Simulation summary

B3 aluminum arsenide, ruthenium at an interstitial site, with the pure elements as reservoirs by hybrid DFT (HSE06) (remark: a lower state may be missing; a hybrid suits this metal reservoir poorly; not checked against measurements) → defect formation energy E^f for a mid-gap Fermi level 1.78 eV, stable charge state q at midgap E_F 0.00 e, defect formation energy at the valence band maximum (q = +2) 0.33 eV, defect formation energy at the valence band maximum (q = +1) 0.80 eV, defect formation energy at the valence band maximum (q = 0) 1.78 eV